Calculations on PbFe2ZrO6 (R3) (uniaxial strain ε = +2% along [0001]) with GGA-PBE yield a hole effective mass mh* harmonically averaged over directions of 2.396 m_0, a maximum spin magnetic moment on a single atom of 3.751 μ_B, a total energy per atom referenced to zero strain of 1.782 meV atom⁻¹ and a uniaxial tensile stress (negative in compression) of 2.549 GPa.